DFT results

| Crystal | Space group | System | Method | Remark | Result |
|---|---|---|---|---|---|
| α-quartz SiO₂ | No. 154 | interstitial N atom, total magnetization (μB): 1 for q = -2, 0 for q = -3, metastable minimum for q = -3 | HISS | one charge is never the lowest (negative U); an unsure charge correction; one vibration describes it poorly; such values missed their lab check | Huang Rhys factor (charge -2, from the geometry of charge -3) 93; effective phonon energy (charge -2, along the -2/-3 configuration coordinate) 21 meV; Huang Rhys factor (charge -3, from the geometry of charge -2) 66; effective phonon energy (charge -3, along the -2/-3 configuration coordinate) 30 meV; emission width at 0 K (hole capture at charge -3) 0.55 eV |
| monoclinic HfO₂ | - | Li atom occupying a Hf lattice site, total magnetization (μB): 0 for q = -1, 1 for q = -2, metastable minimum for q = -2 | DD-r²SCAN | one charge is never the lowest (negative U); one vibration describes it poorly; from an extrapolated curve; such values missed their lab check | Huang Rhys factor (charge -1, from the geometry of charge -2) 33 |